Formula, Method, Remark, Hole barrier [eV]
a-Al2O3 with a Ni3Ir metal gate, r²SCAN with HSE06 band edges, a learned potential made the glass; doubtful, 3.93
a-ZrO2 with a W3Os metal gate, r²SCAN with HSE06 band edges, a learned potential made the glass; doubtful, 3.74
hexagonal Ta3AlC2(0001)/cubic PbS(111) contact, r²SCAN+rVV10 with HSE06 band edges, this method failed a lab check: a barrier's change between two metals on one substrate, 0.647
interface between a-Si0.6Sn0.4O2 and GaN, r²SCAN with hybrid band edges, a learned potential made the glass, 2.74
interface between a-Al0.9Sn0.1O1.55 and GaN, r²SCAN with hybrid band edges, a learned potential made the glass, 1.62
a-ZrO2 with a Tc3Zr metal gate, r²SCAN with HSE06 band edges, a learned potential made the glass; doubtful, 3.86
a-Al2O3 with a ReRh metal gate, r²SCAN with HSE06 band edges, a learned potential made the glass; doubtful, 3.74
a-HfO2 with an AuNi metal gate, r²SCAN with HSE06 band edges, a learned potential made the glass; doubtful, 3.26
IrSb on amorphous Al2O3, r²SCAN with HSE06 band edges, a learned potential made the glass; doubtful, 3.75
interface between a-AlScO3 and GaN, r²SCAN with hybrid band edges, a learned potential made the glass, 1.25
"tetragonal MoO2(001)/cubic PbS(100) contact, fit 2", r²SCAN+rVV10 with HSE06 band edges, this method failed a lab check: a barrier's change between two metals on one substrate, 0.834
a-Al2O3 with a PbSc metal gate, r²SCAN with HSE06 band edges, a learned potential made the glass; doubtful, 4.78
Y3Ir on amorphous HfO2, r²SCAN with HSE06 band edges, a learned potential made the glass; doubtful, 4.58
a-Al2O3 with a Pt3Ir metal gate, r²SCAN with HSE06 band edges, a learned potential made the glass; doubtful, 3.03
Pd3Co on amorphous ZrO2, r²SCAN with HSE06 band edges, a learned potential made the glass; doubtful, 3.10
a-Al2O3 with a BaIn metal gate, r²SCAN with HSE06 band edges, a learned potential made the glass; doubtful, 5.04
body-centered cubic W(110)/β-BiF3(101) contact, r²SCAN+rVV10 with HSE06 band edges, this method failed a lab check: a barrier's change between two metals on one substrate, 4.09
a-HfO2 with a Co3Zr metal gate, r²SCAN with HSE06 band edges, a learned potential made the glass; doubtful, 4.04
P63/mmc Er(0001) on Fm-3m PbSe(100), r²SCAN+rVV10 with HSE06 band edges, this method failed a lab check: a barrier's change between two metals on one substrate; 4f levels left out, 0.133
a-ZrO2 with an AgY metal gate, r²SCAN with HSE06 band edges, a learned potential made the glass; doubtful, 4.29
a-Al2O3 with a Pt3La metal gate, r²SCAN with HSE06 band edges, a learned potential made the glass; doubtful, 4.16
AlGa on amorphous ZrO2, r²SCAN with HSE06 band edges, a learned potential made the glass; doubtful, 4.16
P42/mnm TaO2(100) on Pm-3m CsPbCl3(110), r²SCAN+rVV10 with HSE06 band edges, this method failed a lab check: a barrier's change between two metals on one substrate, 1.65
a-HfO2 with a Zr3Nb metal gate, r²SCAN with HSE06 band edges, a learned potential made the glass; doubtful, 4.31
Ir3Sb on amorphous Al2O3, r²SCAN with HSE06 band edges, a learned potential made the glass; doubtful, 3.69
interface between a-Hf0.7Ta0.3O1.31N0.56 and GaN, r²SCAN with hybrid band edges, a learned potential made the glass, -0.0220
a-ZrO2 with a Sb3Si metal gate, r²SCAN with HSE06 band edges, a learned potential made the glass; doubtful, 3.54
cubic V3Ge(111)/tetragonal Bi2O2Te(112) contact, r²SCAN+rVV10 with HSE06 band edges, this method failed a lab check: a barrier's change between two metals on one substrate, 0.748
cubic CoGa(110)/cubic PbS(100) contact, r²SCAN+rVV10 with HSE06 band edges, this method failed a lab check: a barrier's change between two metals on one substrate, 0.879
a-HfSiO4 with a V3Bi metal gate, r²SCAN with HSE06 band edges, a learned potential made the glass; doubtful, 4.55
a-ZrO2 with a W3Ta metal gate, r²SCAN with HSE06 band edges, a learned potential made the glass; doubtful, 3.96
interface between a-Al0.6Sr0.4O1.3 and GaN, r²SCAN with hybrid band edges, a learned potential made the glass, 0.998